We ran MACE-MPA-0 (machine-learned potential) on V2GaC (R3m) and found that its C44 is 87.79 GPa, its polycrystalline Poisson's ratio ν (Hill average) is 0.281, its longitudinal sound speed in the polycrystalline material is 6.577 km/s, its S-wave velocity of the polycrystalline material is 3.627 km/s and its θ_D from the mean sound velocity is 525.6 K.
We ran PET-OMat-S (machine-learned potential) on InGa6P5As2 (R3m) and found that its C44 is 35.64 GPa, its polycrystalline Poisson's ratio ν (Hill average) is 0.247, its empirically predicted hardness H_V is 6.101 GPa, its longitudinal sound speed in the polycrystalline material is 5.211 km/s, its S-wave velocity of the polycrystalline material is 3.021 km/s and its θ_D from the mean sound velocity is 353.8 K.
We ran SevenNet-0 (machine-learned potential) on BeGa2SiN4 (I-42m) and found that its C44 is 158.0 GPa, its polycrystalline Poisson's ratio ν (Hill average) is 0.267, its longitudinal sound speed in the polycrystalline material is 8.469 km/s, its S-wave velocity of the polycrystalline material is 4.776 km/s and its θ_D from the mean sound velocity is 734.2 K.
We ran SevenNet-l3i5 (machine-learned potential) on ordered Ba0.25Sr0.75S (P4/mmm, #123) and found that its C44 is 18.68 GPa, its polycrystalline Poisson's ratio ν (Hill average) is 0.275, its longitudinal sound speed in the polycrystalline material is 4.559 km/s, its S-wave velocity of the polycrystalline material is 2.538 km/s and its θ_D from the mean sound velocity is 272.5 K.
We ran PET-OMat-S (machine-learned potential) on Sn6SSe4Te (P3m1, #156) and found that its C44 is 13.90 GPa, its polycrystalline Poisson's ratio ν (Hill average) is 0.326, its longitudinal sound speed in the polycrystalline material is 2.870 km/s, its S-wave velocity of the polycrystalline material is 1.458 km/s and its θ_D from the mean sound velocity is 159.6 K.
When CsScS2 (R-3m, #166) is calculated with PET-OMat-S (machine-learned potential), the C44 is 25.22 GPa, the polycrystalline Poisson's ratio ν (Hill average) is 0.255, the longitudinal sound speed in the polycrystalline material is 4.648 km/s, the S-wave velocity of the polycrystalline material is 2.664 km/s and the θ_D from the mean sound velocity is 296.4 K.
When MgY2SiO6 (R-3, #148) is calculated with PBE0, the C44 is 64.10 GPa, the polycrystalline Poisson's ratio ν (Hill average) is 0.303, the longitudinal sound speed in the polycrystalline material is 7.327 km/s, the S-wave velocity of the polycrystalline material is 3.894 km/s and the θ_D from the mean sound velocity is 597.0 K.
We ran SevenNet-0 (machine-learned potential) on TiTa2Sb (P4_2/mmc, #131) and found that its C44 is 67.89 GPa, its polycrystalline Poisson's ratio ν (Hill average) is 0.344, its longitudinal sound speed in the polycrystalline material is 4.801 km/s, its S-wave velocity of the polycrystalline material is 2.344 km/s and its θ_D from the mean sound velocity is 296.7 K.